{"formula": "Ta4Cu3", "sg": "P6/mmm", "xc": "PET-OMAD-S (machine-learned potential)", "Voigt–Reuss–Hill shear modulus [GPa]": 80.87, "E_Hill [GPa]": 211.6, "C11 [GPa]": 297.1, "C12 [GPa]": 148.4, "C13 [GPa]": 101.0, "C33 [GPa]": 363.3}
{"formula": "In3Zr5", "sg": "#69", "xc": "PET-OMAD-S (machine-learned potential)", "remark": "doubtful: it relaxed to a cell whose proportions differ from the given one's by over 8%", "Voigt–Reuss–Hill shear modulus [GPa]": 33.87, "E_Hill [GPa]": 90.26, "Hill-averaged Poisson ratio": 0.333, "longitudinal sound speed in the polycrystalline material [km s⁻¹]": 4.185, "shear sound speed (polycrystalline) [km s⁻¹]": 2.096, "Debye temperature (elastic) [K]": 251.5}
{"formula": "NbHf2B6", "sg": "#191", "xc": "PET-MAD-S 1.6 (machine-learned potential)", "Voigt–Reuss–Hill shear modulus [GPa]": 196.2, "E_Hill [GPa]": 449.6, "C11 [GPa]": 478.0, "C12 [GPa]": 49.68, "C13 [GPa]": 121.3, "C33 [GPa]": 365.8}
{"formula": "Mg6S5Se", "sg": "C2/m", "xc": "SevenNet-0+D3(BJ) (machine-learned potential)", "Voigt–Reuss–Hill shear modulus [GPa]": 39.68, "E_Hill [GPa]": 101.3, "Hill-averaged Poisson ratio": 0.276, "longitudinal sound speed in the polycrystalline material [km s⁻¹]": 6.501, "shear sound speed (polycrystalline) [km s⁻¹]": 3.616, "Debye temperature (elastic) [K]": 461.3}
{"formula": "TaTiZrGe2", "sg": "#65", "xc": "PET-OMat-S (machine-learned potential)", "Voigt–Reuss–Hill shear modulus [GPa]": 87.26, "E_Hill [GPa]": 218.2, "ω_max(Γ) of the simulation cell [cm^-1]": 300.5, "enthalpy of mixing ΔH_mix from the P4/mbm end members Ti2TaGe2 and Zr2TaGe2 [meV atom⁻¹]": 18.76, "Hill-averaged Poisson ratio": 0.250, "longitudinal sound speed in the polycrystalline material [km s⁻¹]": 5.441}
{"formula": "LaSeO3F", "sg": "#11", "xc": "SevenNet-l3i5+D3(BJ) (machine-learned potential)", "Voigt–Reuss–Hill shear modulus [GPa]": 14.27, "E_Hill [GPa]": 38.16, "Hill-averaged Poisson ratio": 0.337, "longitudinal sound speed in the polycrystalline material [km s⁻¹]": 3.764, "shear sound speed (polycrystalline) [km s⁻¹]": 1.865, "Debye temperature (elastic) [K]": 232.7}
{"formula": "Ti2Cs2TeSe3", "sg": "#1", "xc": "HSE06", "Voigt–Reuss–Hill shear modulus [GPa]": 5.80, "E_Hill [GPa]": 15.07, "maximum local spin moment [μ_B]": 0.909, "enthalpy of mixing ΔH_mix from the C2/c end members CsTiTe2 and CsTiSe2 [meV atom⁻¹]": 2.169, "Hill-averaged Poisson ratio": 0.299, "longitudinal sound speed in the polycrystalline material [km s⁻¹]": 2.272}
{"formula": "Al2Sc6O", "sg": "#225", "xc": "SevenNet-0 (machine-learned potential)", "Voigt–Reuss–Hill shear modulus [GPa]": 36.76, "E_Hill [GPa]": 98.26, "C11 [GPa]": 128.2, "C12 [GPa]": 86.31, "C44 [GPa]": 53.55, "ω_max(Γ) of the simulation cell [cm^-1]": 359.4}
{"formula": "TiNb2As", "sg": "I-4", "xc": "SevenNet-l3i5 (machine-learned potential)", "Voigt–Reuss–Hill shear modulus [GPa]": 42.34, "E_Hill [GPa]": 115.8, "C11 [GPa]": 192.2, "C12 [GPa]": 122.9, "C13 [GPa]": 112.7, "C33 [GPa]": 240.6}
{"formula": "NiCu3Se4", "sg": "#215", "xc": "MACE-MPA-0 (machine-learned potential)", "Voigt–Reuss–Hill shear modulus [GPa]": 14.50, "E_Hill [GPa]": 36.87, "C11 [GPa]": 39.51, "C12 [GPa]": 20.53, "C44 [GPa]": 19.27, "ω_max(Γ) of the simulation cell [cm^-1]": 199.2}
{"formula": "Cu4Si", "sg": "#87", "xc": "PET-OMat-S (machine-learned potential)", "Voigt–Reuss–Hill shear modulus [GPa]": 40.86, "E_Hill [GPa]": 111.7, "C11 [GPa]": 188.5, "C12 [GPa]": 113.8, "C13 [GPa]": 121.5, "C33 [GPa]": 165.1}
{"formula": "Mo3W2ZrN6", "sg": "#149", "xc": "MACE-MPA-0 (machine-learned potential)", "Voigt–Reuss–Hill shear modulus [GPa]": 169.8, "E_Hill [GPa]": 442.0, "C11 [GPa]": 547.5, "C12 [GPa]": 265.1, "C13 [GPa]": 236.8, "C33 [GPa]": 806.4}